DFT results

| Crystal | Functional | Remark | Result |
|---|---|---|---|
| AgPt on an a-SiO2 substrate | r²SCAN | a learned potential made the glass | EWF 4.074 eV; Φm of the separated electrode 4.247 eV; ideal work of separation with unrelaxed surfaces 0.291 J/m^2 |
| crystalline Ru3Al on an a-Al2O3 substrate, with 7 O/nm² at the interface | r²SCAN | a learned potential made the glass; this method failed its lab check | EWF 5.243 eV |
| crystalline Mo3Ir on amorphous HfO2 with 4.5 O/nm² between them | r²SCAN | a learned potential made the glass; this method failed its lab check | EWF 4.446 eV |
| crystalline Mo3Ta on an a-HfSiO4 substrate, with 4.5 O/nm² at the interface | r²SCAN | a learned potential made the glass; this method failed its lab check | EWF 4.389 eV |
| largely disordered MgTc on an a-Al2O3 substrate, with 2 O/nm² at the interface | r²SCAN | a learned potential made the glass; this method failed its lab check | EWF 3.978 eV |
| V3Co on an a-HfO2 substrate | r²SCAN | a learned potential made the glass; this method failed a lab check: effective work function on HfO₂ | EWF 3.804 eV |
| crystalline NbVN2 on amorphous ZrO2 with 2 O/nm² between them | r²SCAN | a learned potential made the glass; this method failed its lab check | EWF 4.461 eV |
| largely disordered LaPt on an a-ZrO2 substrate, with 4.5 O/nm² at the interface | r²SCAN | a learned potential made the glass; this method failed its lab check | EWF 3.812 eV |
| crystalline TaAlN2 on an a-ZrO2 substrate, with 2 O/nm² at the interface | r²SCAN | a learned potential made the glass; this method failed its lab check | EWF 3.896 eV |
| crystalline Ti3MoC4 on an a-HfO2 substrate, with 2 O/nm² at the interface | r²SCAN | a learned potential made the glass; this method failed its lab check | EWF 5.416 eV |
| crystalline Ir3Ru on an a-ZrO2 substrate, with 7 O/nm² at the interface | r²SCAN | a learned potential made the glass; this method failed its lab check | EWF 5.935 eV |
| crystalline HfVN2 on an a-HfO2 substrate, with 7 O/nm² at the interface | r²SCAN | a learned potential made the glass; this method failed its lab check | EWF 4.998 eV |